Simulation summary

| Crystal | Symmetry | Case | Theory | Result | measured |
|---|---|---|---|---|---|
| rhombohedral Au7 Hg1 (0001) | R-3m | - | r²SCAN | specific surface energy 0.45 J m⁻² | - |
| orthorhombic Ag5 In1 La1 | Pnma | - | r²SCAN | magnetic moment 0.00 Bohr magnetons per atom | - |
| orthorhombic RhGe (010) | - | - | r²SCAN | workfunction 4.62 eV | - |
| monoclinic Ag1 Pd7 S8 | P2/m | - | r²SCAN | E_f -0.40 eV per atom | - |
| orthorhombic Ge1 Hf2 Pt2 Sn1 (010) | Pmn2_1 | - | r2SCAN+rVV10 | specific surface energy 1.74 J m⁻² | - |
| cubic In1 Ni4 Sc1 (331) | F-43m | no spin | r²SCAN | specific surface energy 1.98 J m⁻² | - |
| orthorhombic Ba1 N4 Si2 Sr1 | Pbcm | - | r2SCAN+rVV10 | E_f -1.45 eV per atom | - |
| tetragonal Cr1 Mn4 Si2 | P4/nmm | - | r²SCAN | average volume per atom 12.7 Å³ per atom | - |
| Na5Bi4S9 | I4/mmm | (112) surface | r2SCAN+rVV10 | workfunction 5.01 eV | - |
| rhombohedral As1 In1 | R3m | - | HSE06+D3 | E_f -0.28 eV per atom | As1 In1 (zincblende, F-43m): formation enthalpy -0.299 eV/atom (300 K) |
| orthorhombic Al3 As1 P2 | Cmc2_1 | - | r2SCAN+rVV10 | density ρ 2.86 g/cm³; energy relative to competing phases 7 meV/atom; cohesion energy 4.26 eV per atom | - |
| orthorhombic B2 Ni2 Ra1 | Cmcm | - | r²SCAN | density ρ 7.21 g/cm³; energy relative to competing phases -13 meV/atom; cohesion energy 4.92 eV per atom; DOS(EF) 0.50 per eV per atom | - |